First-principles data

| crystal | space group | functional | wavelength of the reflectance dip [nm] | dip reflectance [%] |
|---|---|---|---|---|
| intermetallic Hf₂Pd₃Cu | P4mm | DFT-r2SCAN | 650 | 32 |
| intermetallic ScMg₂ | P6/mmm | DFT-r2SCAN | 400 | 30 |
| protactinium ruthenium phosphide (Pa₂Ru₆P) | Fm-3m | DFT-r2SCAN | 490 | 48 |
| CaAuIn | P-62m | DFT-r2SCAN | 740 | 62 |